Task: estimate the r²SCAN result for LiNbO3-type PbZnO3 (R3c).
Answer: density 8.69 g/cm³, energy above competing phases 10 meV/atom and cohesive energy 3.75 eV/atom

Q: What does HSE06 give for Sc2GeS (R-3m, #166)?
A: The calculated band gap is 0.00 eV.

Task: estimate the the study of adsorption in HSE06 (starting from r2SCAN's structures) result for a (100) slab of ordered Mg0.75Hg0.25Te (P-43m, #215).
Answer: adsorption energy of O by HSE06 0.76 eV, adsorption energy of S by HSE06 0.62 eV and adsorption energy of O less that of S by HSE06 0.15 eV

Task: estimate the r2SCAN+rVV10 result for Bi8Te3 (bismuth telluride) (R-3m, #166).
Answer: volume 35.2 Å³ per atom

Task: estimate the RPBE result for the (0001) surface of Mo6Co7 (R-3m).
Answer: adsorption energy of H by RPBE -0.68 eV, adsorption energy of S by RPBE -2.759 eV and adsorption energy of H less that of S by RPBE 2.08 eV

Q: What does HSE06 give for monoclinic arsenic triselenide?
A: The calculated band gap is 1.98 eV.
Measurements on As2Se3 (P21/c) find a band gap of 1.8 eV.

Q: What does r2SCAN+D4 give for Sb2AsSe (Cm, #8)?
A: The shear modulus is 14 GPa and the Young's modulus is 39 GPa.

Q: What does r²SCAN give for RbCdGeAs2 (P-1, #2)?
A: The shear modulus is 16 GPa and the Young's modulus is 40 GPa.

Task: estimate the r²SCAN result for a (0001) slab of Ti3C2Bi (P63/mmc, #194).
Answer: work function 4.79 eV

Task: estimate the r²SCAN result for the Ho-Fe-Al compound HoFeAl (Amm2, #38).
Answer: energy of formation -0.30 eV per atom

Q: What does r²SCAN give for Er2FeIr3 (P63/mmc)?
A: The bulk modulus is 185 GPa.

Q: What does HSE06 give for Ba2TiSi2O8 (P4bm)?
A: The calculated least direct gap is 5.93 eV and the calculated band gap with spin-orbit coupling is 5.85 eV.

Q: What does r²SCAN give for TbThNi2 (Amm2)?
A: The density is 10.26 g/cm³, the energy above competing phases is -18 meV/atom and the states at Fermi level is 0.88 per eV per atom.

Q: What does r²SCAN give for a (001) slab of Pt3Sn2Sb4 (platinum tin antimonide) (Pm, #6)?
A: The surface energy is 0.90 J/m².

Q: What does the study of a molecule's splitting in DFT (r2SCAN, on a path from the gas that only a learned potential relaxed) give for a (121) slab of orthorhombic lutetium chromite (remark: on (121))?
A: The barrier to splitting gaseous H2O in r2SCAN is 0.00 eV.

Task: estimate the RPBE result for a (001) slab of Sr2CeIrO6 (strontium cerium iridium oxide) (P21/c, #14) (slab: large).
Answer: adsorption energy of NH3 by RPBE -1.09 eV